First-principles data

crystal, system, functional, remark, mean harmonic wavenumber weighted by IR intensity [cm-1]
Cl-saturated Si0.5Ge0.5(100)-(2×1) with one Cl per dimerized surface atom, "band of the Si-Cl stretch of Cl bonded to Si (4 modes per cell), 1.2 nm² cell", r2SCAN+rVV10, one random arrangement of the alloy, 567